| compound | space group | case | functional | remark | result | experiment |
|---|---|---|---|---|---|---|
| CsCoO₂ | P4/nmm | - | MACE-MPA-0+D3(BJ) (machine-learned potential) | not the ground state | lowest q = 0 optical phonon frequency ν_opt (minus sign if imaginary) 51.91 cm^-1 | - |
| TiZrTaS₆ | P3m1 | - | rVV10 | - | lowest q = 0 optical phonon frequency ν_opt (minus sign if imaginary) 25.02 cm^-1 | - |
| InAl₂P₂Sb | I4̄m2 | 8 GPa | r²SCAN | - | lowest q = 0 optical phonon frequency ν_opt (minus sign if imaginary) 66.33 cm^-1; mean κ_lat (T = 300 K) 28.04 W m-1 K-1; phonon thermal conductivity perpendicular to the c-axis at 300 K 31.70 W m-1 K-1; orientation-averaged phonon thermal conductivity at 300 K for isotopically pure material 28.29 W m-1 K-1 | - |
| HfN | P-62m | - | PBEsol | - | lowest q = 0 optical phonon frequency ν_opt (minus sign if imaginary) 106.3 cm^-1 | - |
| NbW5 | P-3m1 | - | HSE06 | - | lowest q = 0 optical phonon frequency ν_opt (minus sign if imaginary) 159.7 cm^-1 | - |
| In3AlAs3Sb | Pmm2 | - | PET-MAD-S 1.6 (machine-learned potential) | - | lowest q = 0 optical phonon frequency ν_opt (minus sign if imaginary) 47.02 cm^-1 | - |
| YSc2InN4 | P4/mmm | -1% biaxial strain in the (001) plane | MACE-MPA-0 (machine-learned potential) | - | lowest q = 0 optical phonon frequency ν_opt (minus sign if imaginary) 49.98 cm^-1 | - |
| Sc₂AlN₃ | I4/mmm | uniaxial strain ε = +1.5% along [001] | HSE06 | - | lowest q = 0 optical phonon frequency ν_opt (minus sign if imaginary) 98.16 cm^-1 | - |
| Zn₃Ru | P6₃/mmc | - | HSE06 | - | lowest q = 0 optical phonon frequency ν_opt (minus sign if imaginary) 71.80 cm^-1 | - |
| tetragonal scheelite BiVO₄ | I4₁/a | uniaxial strain ε = -1% along [001] | r²SCAN | - | lowest q = 0 optical phonon frequency ν_opt (minus sign if imaginary) 58.81 cm^-1; ⟨ε_∞⟩ 6.495; n_avg (long-wavelength limit, mean over directions) 2.549; birefringence Δn (n_e − n_o) -0.198 | unstrained BiVO4 (phase not stated): refractive index = 2.45 (single crystal, at 670 nm, mean refractive index) |
| GeTe₂ | P3̄m1 | cell parameters taken from SiTe₂ | LDA | - | lowest q = 0 optical phonon frequency ν_opt (minus sign if imaginary) 77.33 cm^-1 | - |
| Ag₅In | P6̄2m | - | PBEsol | - | lowest q = 0 optical phonon frequency ν_opt (minus sign if imaginary) 69.88 cm^-1; ρ_ab (phonon-limited, 300 K) 5.314 micro-ohm cm; phonon contribution to the c-axis resistivity at 300 K 3.470 micro-ohm cm; dimensionless electron–phonon coupling λ_el-ph 0.213; mean free path l_e of conduction electrons at 300 K 24.97 nm | - |